First-principles data

Within GW (G0W0 from r2SCAN), Mg3ZnO2S2 (space group Pmm2) is found to have a computed band gap of 3.41 eV.

ordered Sb$_{2}$S$_{1.5}$Se$_{0.5}$Te (space group R3m, #160) was studied in HISS, where its computed band gap equals 0.35 eV.

Within PBEsol, AgCsBr$_{2}$ (space group R$\bar{3}$m, #166) (same cell size and shape as RbAgBr$_{2}$) is found to have a computed band gap of 2.17 eV.

RhP (space group Pnma) was studied in r²SCAN, where its computed band gap equals 0.00 eV. When RhP (phase not stated) is measured, the band gap is 0 eV (a metal, no gap).

Within LDA, HgYCsBr$_{6}$ (space group P312, #149) (remark: doubtful: it relaxed to a cell whose proportions differ from the given one's by over 8%) is found to have a computed band gap of 1.96 eV.

Within HSE03, RbLiZnF6 (space group P312) (on the lattice of RbLiHgF6) is found to have a computed band gap of 0.00 eV.

MgTiCuZn (space group F-43m) (+3% biaxial strain in the (110) plane) was studied in PBEsol, where its computed band gap equals 0.00 eV.

Within GW (G0W0 from HSE06), Al$_{3}$ScC$_{3}$ (space group P6$_{3}$/mmc, #194) is found to have a computed band gap of 1.00 eV.

NiNb$_{2}$ (space group Fmmm, #69) was studied in HSEsol, where its computed band gap equals 0.00 eV.

CdZr$_{2}$ (space group I4/mmm, #139) was studied in HSE06, where its computed band gap equals 0.00 eV.

Within GW (G0W0 from r2SCAN), HgNa$_{2}$Br$_{2}$I$_{2}$ (space group P1, #1) is found to have a computed band gap of 4.74 eV.

Cu2Te2S (space group C2/m) (+3% biaxial strain in the (001) plane, other dimensions held) was studied in vdW-DF-cx, where its computed band gap equals 0.00 eV.